Compound & Space group & Method & Result \\
\hline
Zr2Pt9Au & P4/mmm & r²SCAN & mean Bader atomic volume of zirconium 11.3 Å3; mean Bader atomic volume of platinum 17.2 Å3; mean Bader atomic volume of gold 16.3 Å3 \\
Sr4Pd2Cu & Cm & r²SCAN & mean Bader atomic volume of strontium 25.5 Å3; mean Bader atomic volume of palladium 40.1 Å3; mean Bader atomic volume of copper 38.8 Å3 \\
Hg7O3Cl2 & Pbcm & r²SCAN & mean Bader atomic volume of mercury 25.1 Å3; mean Bader atomic volume of oxygen 12.7 Å3; mean Bader atomic volume of chlorine 29.4 Å3 \\
HoCo2Si2 & I4/mmm & r²SCAN & mean Bader atomic volume of holmium 14.7 Å3; mean Bader atomic volume of cobalt 13.6 Å3; mean Bader atomic volume of silicon 14.7 Å3 \\